Simulation summary

[TASK on r2SCAN geometries] P42/mnm SnO2 with [Mn_Sn] = 1.1×10²¹ cm⁻³ (4.17% of Sn sites), periodic dopants in the neutral charge state, lattice vectors of the r2SCAN-relaxed undoped host, spin-orbit effects omitted (remark: not checked against measurements): average energy of the next-to-lowest minority-spin Mn d band within the conduction band, from the valence band edge = 4.62 eV, lower band edge of the second-lowest Mn d minority-spin level in the CB above the VB edge = 4.25 eV, top of the second-lowest minority-channel Mn d-like state in the conduction band above the VB edge = 5.04 eV, occupancy of the second-lowest spin-minority Mn d band inside the conduction band = 0.0 %, Mn weight of the second-lowest minority-spin Mn d state in the conduction band = 63 %